{"formula": "BaClN3 (010)", "sg": "P21/m", "case": "8.9 Å thick layer", "xc": "DFT-HSE06", "⟨d_NN⟩ [angstrom]": 1.858, "vertical distance between the film's topmost and bottommost nuclei [angstrom]": 7.264, "shortest interatomic distance d_min [angstrom]": 1.154}
{"formula": "Hf2MnRh (110)", "sg": "Fm-3m", "case": "9.0 Å thick layer", "xc": "DFT-PBEsol", "density of states within about 0.2 eV of the Fermi energy [states/eV per atom]": 0.814, "spin polarization near E_F [%]": -46.30, "maximum local spin moment [μB]": 2.378}
{"formula": "vacancy-ordered double perovskite I6PdRb2 (111)", "case": "19.1 Å thick layer", "xc": "MACE-MPA-0 (machine-learned potential)", "γ_surf [J/m²]": 0.03}
{"formula": "AuCs2Sb", "sg": "Cmcm", "case": "neutral V(Sb) center, 32-atom simulation cell, with respect to the elemental phases", "xc": "MACE-MPA-0 (machine-learned potential)", "formation energy [eV]": 2.11}
{"formula": "Mg7Sn (100)", "sg": "I4/mmm", "case": "8.9 Å thick layer", "xc": "DFT-HSE06", "work function φ [eV]": 3.74}
{"formula": "Ir4NiRh4 (100)", "sg": "I4/mmm", "case": "8.0 Å thick layer", "xc": "DFT-r2SCAN", "⟨d_NN⟩ [angstrom]": 2.557, "vertical distance between the film's topmost and bottommost nuclei [angstrom]": 6.585, "shortest interatomic distance d_min [angstrom]": 2.508}
{"formula": "Nb4W5", "sg": "I4/mmm", "case": "(100) surface, 14.4 Å film", "xc": "DFT-PBEsol", "work function φ [eV]": 4.07}
{"formula": "TaPt14Cu", "sg": "P4/mmm", "xc": "HSE12", "density of states within about 0.4 eV of the Fermi energy [states/eV per atom]": 0.633}